Computed values

[EAM (force field)] Fe3Co8NiPd (Cm): transverse sound velocity vt of the polycrystalline aggregate = 2.373 km s⁻¹, Debye temperature derived from elastic moduli = 351.7 K
[r²SCAN] Al4Y5La(110) surface (#123), 10.0 Å film: work function Φ = 3.25 eV
[optB88-vdW] In3NiLa3Ge2(10-10) surface (#189), 6.5 Å film: work function Φ = 2.84 eV
[r²SCAN] Ag2HgSnTe4 (I-42m), neutral Te-on-Ag antisite, 32-atom cell: average nearest-neighbor outward relaxation at the defect site = 0.234 Å, max. displacement of host atoms = 1.180 Å
[rVV10] ordered In0.2Al0.8As0.6Sb0.4(010) surface (#8), 8.4 Å film: calculated minimum direct energy gap = 1.253 eV
[HSEsol] cadmium monoxide (CdO), film, in (10-10) orientation,, about 13 Å thick: calculated minimum direct energy gap = 1.190 eV
[r2SCAN+SOC] MoTa2Ti6(11-20) surface (#147), 3.9 Å film (remark: doubtful: it includes the strain energy of another functional's geometry): surface energy per unit area = 2.15 J/m^2
[HSE] Ag3Au13 (#38): density of states within about 0.4 eV of the Fermi energy = 0.235 states/eV per atom
[GW (G0W0 from r2SCAN)] orthorhombic lanthanum gallium oxide: calculated largest gap near EF = 5.665 eV, calculated E_LUMO − E_HOMO = 5.665 eV; vs expt.: band gap 4.4 eV (orthorhombic perovskite)
[HSE] VCuK2Se4(100) surface (#70), 4.2 Å film: maximum atom-resolved spin moment = 2.508 μ_B
[optB88-vdW] Ni3AsS (#26) (remark: doubtful: it includes the strain energy of another functional's geometry): E_f = -0.26 eV per atom
[r²SCAN] thallium arsenic selenide (Tl3AsSe3) (#160), neutral vacant Tl site (Va_Tl), 28-atom cell, from the pure elements: energy of formation = 1.56 eV
[HSE] Pd2V2C (#166): density of states within about 0.2 eV of the Fermi energy = 0.696 states/eV per atom
[SevenNet-l3i5 (machine-learned potential)] SnPb2STe2 (#164) (remark: without LO-TO splitting): ω_max(Γ) = 181 cm^-1
[GGA-PBEsol] Sn2Pd2Ba(100) surface (#129), 7.1 Å film: surface energy per unit area = 0.87 J/m^2
[r²SCAN] SnAg2MgTe4 (#121): a = 6.433 Å, c lattice constant = 13.02 Å
[HSE] U2RhSi3 (P6/mmm), neutral Rh-on-U antisite (next to 12 Si), 36-atom cell, from the pure elements (remark: doubtful: it includes the strain energy of another functional's geometry): energy of formation = 7.83 eV
[PET-MAD-S 1.6 (machine-learned potential)] Ga2AuRhSr (#129): elastic stiffness c44 = 31.60 GPa, VRH Poisson's ratio = 0.325, longitudinal sound speed in the polycrystalline material = 3.831 km s⁻¹, transverse sound velocity vt of the polycrystalline aggregate = 1.952 km s⁻¹, Debye temperature derived from elastic moduli = 239.2 K
[r²SCAN] calcium disilicide (CaSi2) (#141), Hf on the Ca site (Hf_Ca), 1 in 10: substitutional energy = 1.15 eV
[HSE] K2P3 (#69): calculated largest gap near EF = 1.333 eV, calculated E_LUMO − E_HOMO = 1.333 eV
[PBEsol+U] Zn3P2O8 (#2): me* = 0.42 m₀
[HSE06+D3] Hf2S3Te (Pm): calculated bandgap = 0.41 eV
[TASK] hexagonal La2O3 (P-3m1), Br substituting for O (4-fold site), 1 in 27: maximum atom-resolved spin moment = 0.062 μ_B
[r2SCAN+SOC] AlRu2Nb (#225), Li on the Nb site (Li_Nb), 1 in 8: density of states within about 0.4 eV of the Fermi energy = 0.412 states/eV per atom